Calculated properties

* Au4 Mg1 Ti1, (010)-oriented slab, about 9 Å thick ({001} on the underlying tetragonal axes), with Hg for the outermost Au: vdW-DF-cx electron work function 4.59 eV
* Fe1 Rh2 Ti3 (1 1 0) (space group No. 123), 4.1 Å film: HSE electron work function 4.23 eV
* Au1 Ba1 Ge1, (11$\bar{2}$0)-oriented slab, about 9 Å thick (on the ordered crystal's own axes), with Ca for the outermost Ba: GGA-PBEsol electron work function 3.88 eV
* Nb3 Se2, neutral missing selenium atom in a sheet, 45-atom cell: r²SCAN electron work function 4.03 eV
* InBi, (010) film, about 8 Å thick (on the ordered crystal's own axes), with Ga for the outermost In: HSE electron work function 4.21 eV
* Co3 Cu3 Ta2 (0 1 0) (space group No. 8), 5.4 Å film: HISS electron work function 4.33 eV
* Y2Zr2N3 (space group C2/m), (001) surface, 5.5 Å film: r²SCAN electron work function 3.51 eV
* Cu1 Si1 Y1 (11$\bar{2}$0) (space group No. 187), 4.1 Å film: r2SCAN+SOC electron work function 3.63 eV
* Co1 Ni2 Pd1 (1 0 0) (space group No. 119), 8.9 Å film: HSE (remark: doubtful: the run may have ended in a false, metastable or unconverged electronic or spin state) electron work function 4.28 eV
* Se6 Sn2 Ta1 (space group No. 12), atomically thin sheet, 2 layers: r²SCAN electron work function 5.34 eV
* BaAgSi (space group P63/mmc), (11-20) surface, 6.6 Å film: GGA-PBEsol electron work function 3.09 eV
* TiPt2Al4 (space group R-3m), (11-20) surface, 10.7 Å film: HSE (remark: doubtful) electron work function 4.57 eV
* Ni3 Ta1 (0001) (space group No. 166), 19.2 Å film: optB88-vdW electron work function 4.69 eV
* Hf3 P1 Te3 (0 1 0) (space group No. 11), 5.7 Å film: MVS electron work function 4.46 eV
* Pt5Al (space group P4/mmm), (110) surface, 3.9 Å film: r2SCAN+SOC electron work function 5.39 eV
* ZrIr2Si, (001) film, about 10 Å thick (on the ordered crystal's own axes): HSE electron work function 4.40 eV